First-principles data

DFT-r2SCAN run on indium(III) phosphide (F-43m), Cu_i at the 90° In-core Shockley partial, Burgers vector 1/6⟨112⟩, line along ⟨110⟩, glide plane (111), core structure: glide set, with the double-period reconstruction, one defect per 16.7 Å of line (remark: this method missed its lab check in Si; includes the potential of a charged line, which depends on the cell) finished: binding energy to the dislocation (positive if they attract, Fermi level 0.54 eV above the valence band) = 0.84 eV, binding energy to the dislocation (positive if they attract, Fermi level 1.03 eV above the valence band) = 0.84 eV
r2SCAN+rVV10 run on GeSe2 in the amorphous state, reaction Se-Se + CH3OH → Se-OCH3 + H-Se of one molecule with one Se-Se bond, at one 2.31 Å bond picked for a low product, with the attacked Se bonded to 1 Se and 1 Ge, and the leaving Se to 1 Se and 1 Ge at an angle of 108° to the bond (remark: a learned potential made the glass) finished: zero-point correction to the energy of the molecule beside the bond before it reacts (relative to the free gas and the empty glass) = 0.03 eV, zero-point correction to the reaction energy (from the free gas and the empty glass) = -0.07 eV
HSE06-D3(BJ)//r2SCAN+rVV10 run on H-terminated Ge(111) with one H per top-layer Ge atom, etch step (*Ge)GeBr3 + Br(g) → *Ge• + GeBr4(g) (Br• breaking the last Ge-Ge back bond; once the site has reacted with 2 HBr), surface area of 1.25 nm² per cell (remark: this method missed its lab check on barriers; a barrierless path may exist; its electronic state is in doubt; semilocal DFT tends to lower or remove radicals' barriers; without the halogen atom's spin-orbit coupling) finished: transition-state energy (relative to the separated reactants) = 0.34 eV
RPBE//rev-vdW-DF2 run on elementary step cyclo[CH(O)CHCH2CH2CHCH]* + O* -> cyclo[CH(O)CHCHCH2CHCH]* + OH* on the Rh(100) surface (remark: not checked against measurements) finished: reaction energy (each species adsorbed separately) = -0.54 eV
HSE06 on r2SCAN geometries run on amorphous Ga-Zn oxide (Ga:Zn = 2:1), O atom (bonded to 2 Ga and 1 Zn at 1.86 to 2.09 Å), defect-free, quenched sample 3 (remark: such values missed their lab check; a learned potential made the glass) finished: quadrupole coupling C_Q of ¹⁷O = 5.00 MHz
DFT-PBEsol run on Σ = 5 (310) symmetric tilt boundary about [001] in fcc copper decorated with substitutional silicon, boundary area 0.20 nm² per silicon atom, laterally clamped tension normal to the boundary at 0 K, bicrystal with 40 sites, least width 3.6 Å, boundary spacing 12 Å, clean bicrystal length as gauge length, tension counted positive finished: normal stress (at 0% strain) = 0.0 GPa, normal stress (at 3% strain) = 5.7 GPa, normal stress (at 6% strain) = 10.5 GPa, normal stress (at 9% strain) = 14.2 GPa, normal stress (at 12% strain) = 16.9 GPa, normal stress (at 13.5% strain) = 17.9 GPa
HSE06 on r2SCAN+rVV10 geometries run on polar orthorhombic (Pca21) Hf0.5Zr0.5O2 with Ba on 3.12% of the cation sites and compensating vacancies on 1.56% of the O sites, (111) epitaxial film, biaxial strain of +2%, alloy modelled by one Zr16Hf15BaO63 SQS, spatially uniform switching via a tetragonal structure (remark: not checked against measurements; the tetragonal structure is distorted; the reversed state isn't stable) finished: barrier to reach the tetragonal phase = 36.2 meV per formula unit
G0W0@ωB97X-D3(BJ)//ωB97X-D3(BJ) run on gaseous FeH2(CO), name: carbonyldihydridoiron (remark: not checked against measurements; a ground state's spin is unsure) finished: binding energy of occupied level 13 (counted from the highest, with levels of like energy grouped) = 18.0 eV, binding energy of occupied level 14 (counted from the highest, with levels of like energy grouped) = 20.9 eV, binding energy of occupied level 15 (counted from the highest, with levels of like energy grouped) = 37.2 eV
transition-state theory on rev-vdW-DF2//r2SCAN+rVV10 run on α-cristobalite SiO2(101) slab with 4.9 single Si–OH groups per square nanometer of surface, reaction O-H* + B(OMe)3 → O-B(OMe)2* + MeOH (first ligand exchange), in-plane supercell area of 1.63 nm² (remark: r2SCAN+rVV10 missed its lab check on barriers) finished: log10 of the rate constant of crossing the barrier in s⁻¹ (from the adsorbed state, 100 °C) = 0.5, log10 of the rate constant of crossing the barrier in s⁻¹ (from the adsorbed state, 200 °C) = 2.9, log10 of the rate constant of crossing the barrier in s⁻¹ (from the adsorbed state, 300 °C) = 4.3, log10 of the rate constant of crossing the barrier in s⁻¹ (from the adsorbed state, 400 °C) = 5.4
ωB97M-V/C-PCM//B3LYP-D4 with no outer waters run on conversion of aqueous [Ba(H2O)9]²⁺ to [Ba(NO3)(H2O)8]⁺ by uptake of NO3⁻ and loss of H2O, ligand, in any protonation state: nitrate (remark: the same calculation in ωB97M-V/SMD missed its lab check) finished: log10 of the binding constant at 25 °C = 1.0
rev-vdW-DF2 run on HBr adsorbed on the bare (10-10) facet of Ru, not dissociated, surface concentration 1.09E14 cm-2 (remark: the same calculation in r2SCAN+rVV10 missed its lab check; at best metastable, as a reacted form is lower in r2SCAN+rVV10) finished: adsorption energy (negative if bound) = -0.70 eV
DFT-HSE06 run on (110) silicon with HfO2 over an interlayer of SiO2, O atom (bonded to 2 Si at 1.68 to 1.75 Å and 1 Hf at 2.20 Å; 4.4 Å from the defect's centre; 1.9 Å into the amorphous SiO2 from the SiO2/HfO2 interface nearest the channel's upper face) at an O vacancy (charge +2; 0.6 Å into the amorphous SiO2 from the SiO2/HfO2 interface nearest the channel's upper face) in a stack (remark: one small model of the interface; includes a wider rearrangement of the stack) finished: intrinsic-atomic-orbital (IAO) charge of O (ground state) = -0.86 e
DFT-r2SCAN run on amorphous In-Zn oxide (In:Zn = 5:1), O atom (bonded to 3 In and 1 Zn; 3.98 Å from the defect) at interstitial H (charge -1; as a hydroxyl; nearest metals Zn at 2.3 Å, Zn at 2.6 Å, In at 2.7 Å, In at 2.7 Å and In at 3.0 Å) (remark: such values missed their lab check; a learned potential made the glass; it may ionize in a larger cell; metals trap two of the electrons, and in HSE06 such forms are almost never as stable as charge +1; includes a lasting rearrangement of the glass) finished: quadrupole coupling C_Q of ¹⁷O = 2.03 MHz, field-gradient asymmetry η = 0.80
PBEsol on r2SCAN geometries run on initially bare Al(110), then modified (added O: 2.2 per nm²), recoil ejection of Al from the surface, kick along the outward normal to the Al atom, which has 6 Al-Al and 2 Al-O bonds to the surface and lies 1.29 Å below the highest atom, 0.90 nm² cell at 0 K (remark: the same calculation in r2SCAN missed its lab check on differences between elements' cohesive energies) finished: frozen-atom removal energy (to take neutral Al far away with every atom frozen) = 5.57 eV
PBEsol on rescaled r2SCAN geometries (VASP) run on cadmium selenide (P63mc), In solute atom at an Cd lattice site near the I2 SF on (0001), q = +1 (remark: not checked against measurements; uncertain by about 0.01 eV from the potential step across the fault) finished: segregation energy (on the site nearest the fault plane, negative if bound, from the side of the polar fault on which the guest's energy is lower) = 0.025 eV, segregation energy (on the lowest site near the fault, negative if bound, from the side of the polar fault on which the guest's energy is lower) = 0.005 eV
RPBE on rescaled rev-vdW-DF2 geometries run on outward diffusion of S at the Si-terminated IrSi(011) surface, axes b < a < c, 1.3 S atoms/nm², from its most stable site 2.15 to 4.3 Å deep to that up to 2.15 Å deep (remark: not checked against measurements; a whole plane shifted sideways, so it may depend on the slab's size) finished: overall barrier (without zero-point energy) = 1.41 eV
r2SCAN+rVV10 with HSE06 band edges run on hexagonal molybdenum ditelluride, Cu_Mo defect (remark: a charge may not be stable; this method missed its lab check on levels) finished: zero phonon line (hole capture at charge -1) = 0.73 eV, relaxation energy (hole capture at charge -1) = 0.05 eV, emission width at 300 K (hole capture at charge -1) = 0.12 eV
PBEsol on HSE06 geometries run on Al2O3-covered Si(001), Si dangling bond (backed by two Si and one O) (charge 0; spin moment 1 μB; 0.6 Å into the Si from the interface; nearest its centre are Si at 0.0 Å, O at 1.7 Å and Si at 2.3 Å) in a stack (remark: atoms' shifts narrowly missed their lab check; one small model of the interface) finished: initial-state Al 2p binding-energy shift caused by the defect (one atom 3.4 Å from the defect's centre) = 0.01 eV, initial-state O 1s binding-energy shift caused by the defect (one atom 3.4 Å from the defect's centre) = -0.04 eV, initial-state Si 2p binding-energy shift caused by the defect (mean over 2 atoms 3.6 Å from the defect's centre) = 0.03 eV, initial-state O 1s binding-energy shift caused by the defect (one atom 3.7 Å from the defect's centre) = -0.02 eV, initial-state Si 2p binding-energy shift caused by the defect (one atom 3.8 Å from the defect's centre) = 0.00 eV, initial-state O 1s binding-energy shift caused by the defect (one atom 3.8 Å from the defect's centre) = 0.05 eV
r2SCAN+rVV10 run on Si(100)-(2×1), with one H on each dimer atom, etch step (*Si)2(*SiH)SiBr + Br2(g) → (*Si)2SiBr2 + *SiHBr (Br2 breaking the Si-Si dimer bond), 1.18 nm² cell (remark: this method missed its lab check on barriers; a lower path may exist; for an etchant aimed at that atom, though a free one may go elsewhere; the molecule's second half may instead land elsewhere or escape) finished: reverse barrier = 2.48 eV
DFT-HSE06 run on cubic yttrium(III) oxide, Sn_Y defect, charge 0, spin 1/2, on the Y site with 6 O at a mean 2.28 Å, about S6 symmetry, nucleus: Y with 6 O at 2.28 to 2.29 Å, 5.3 Å from the atom with the most spin, mean of 6 alike (remark: this charge is never the stable one) finished: net spin on the atom (in its Voronoi cell) = 0.001 electrons
DFT-r2SCAN run on HfB2 (P6/mmm), Ca migration by the vacancy mechanism, on Hf's site, paired with a vacancy of Hf finished: Bader charge of Ca (in the lowest state) = 1.18 e, magnetic moment of Ca (in the lowest state) = 0 μB, relaxation volume (in the lowest state) = 1.6 Å³, shortest Ca-B distance (in the lowest state) = 2.53 Å, shortest Ca-Hf distance (in the lowest state) = 3.14 Å
ωB97M-V/SMD//B3LYP-D4 run on NH3-mediated hydrolytic B-O cleavage of B(OH)F-OSi(OH)3 (a cluster representing borosilicate glass) in water, 3 additional explicit H₂O, etchant at 1 mol L⁻¹, associative reaction path (remark: this method missed its lab check; in ωB97M-V/SMD it lies below a neighboring minimum, so is no barrier from that side) finished: Gibbs energy of the second transition state relative to the separated reactants (H transfer, 25 °C) = 0.1 kJ/mol
DFT-HSE06 run on a Ga vacancy near the interface of Si3N4 on the polar faces of Al0.25Ga0.75N, 5.8 Å into the Al0.25Ga0.75N from interface 1, the metal face, (0001), of Al0.25Ga0.75N against Si3N4, at a site bonded to 4 N (remark: one site in one model; this method missed its lab check) finished: transition level above valence band of Al0.25Ga0.75N (0/-1) = 1.50 eV, transition level below conduction band of Al0.25Ga0.75N (0/-1) = 2.22 eV, transition level above valence band of amorphous Si3N4 (0/-1) = 0.68 eV, transition level below conduction band of amorphous Si3N4 (0/-1) = 3.77 eV, transition level above valence band of Al0.25Ga0.75N (-1/-2) = 2.04 eV, transition level below conduction band of Al0.25Ga0.75N (-1/-2) = 1.68 eV
HSE06 on r2SCAN geometries run on In-Zn-O in the amorphous phase (In:Zn at. ratio 1:5), O atom (bonded to 2 In and 2 Zn; 2.97 Å from the defect) at an O vacancy (charge +2; the missing O was bonded to 4 Zn; nearest metals Zn at 2.2 Å, Zn at 2.2 Å, Zn at 2.3 Å, Zn at 2.6 Å and In at 2.9 Å) (remark: such values missed their lab check; a learned potential made the glass) finished: quadrupole coupling C_Q of ¹⁷O = 2.15 MHz